Calculations on an isolated [10-10] nanowire with a diameter of 0.99 nm, made of TaN (space group P-6m2) (36 atoms/cell, cell formula Ta18N18, competing magnetic solution, m_max = 0.37 μ_B, Σm_i = 0.38 μ_B) with RPBE on rescaled r²SCAN geometries yield an energy per 36-atom cell relative to the spin state with moments of up to 0.37 μB summing to 0.56 μB of 0.010 eV.